First-principles data

- single F-for-O substitution in an amorphous InGaZnO4 model obtained by cooling at 3 K ps⁻¹, at an O site originally bonded to Zn at 1.96 Å, Ga at 2.02 Å, In at 2.19 Å, In at 2.26 Å: HISS (remark: a learned potential made the glass; not checked against measurements; one site in one model) O vacancy filling energy relative to ½F2 (q = 0 empty, q = +1 filled, E_F at the CBM, negative if exothermic) -4.99 eV, O vacancy filling energy relative to ½F2 (q = +2 empty, q = +1 filled, E_F at the CBM, negative if exothermic) -4.93 eV